DFT results

r2SCAN+rVV10 gives orthorhombic La3TaO7(001) grown on cubic CsH(110) a W_sep of 0.825 J/m^2, a smallest cross-interface atomic separation of 1.89 Å and an interfacial dipole energy of 1.13 eV.
r2SCAN+rVV10 predicts that rhombohedral RbTmS2(10-14) grown on hexagonal WSe2(0001) has a W_sep of 0.326 J/m^2, a smallest cross-interface atomic separation of 3.50 Å and an interfacial dipole energy of -0.318 eV.